formula; space group; case; functional; remark; specific surface energy [J m⁻²]; measured
orthorhombic In2AlP2As; Imm2; (010) slab, 12.4 Å film; DFT-r2SCAN; doubtful: it includes the strain energy of another functional's geometry; 0.73; -
zinc-blende TiC; F-43m; (110) slab, 8.3 Å film; DFT-PBE; -; 1.99; TiC (Fm-3m): mean surface energy 1.19 J/m² (polycrystal)
L10 NiFe; -; (110) slab, 5.2 Å film; DFT-PBEsol; -; 2.79; -
wulfenite (PbMoO4); I41/a; (001) surface, 6.0 Å film; PET-OMat-S (machine-learned potential); -; 0.16; -
HfTi3; P63/mmc; (0001) surface, 7.0 Å film; PET-OMat-S (machine-learned potential); -; 1.72; -
L10 MnGa; P4/mmm; (110) surface, 7.5 Å film; DFT (LDA); -; 1.88; -
tetragonal ScCo2Si2; I4/mmm; (100) slab, 5.6 Å film; DFT-PBE; doubtful: it includes the strain energy of another functional's geometry; 2.31; -
orthorhombic InAlGaAs3; C222_1; (110) slab, 11.0 Å film; DFT-r2SCAN; doubtful: it includes the strain energy of another functional's geometry; 1.31; -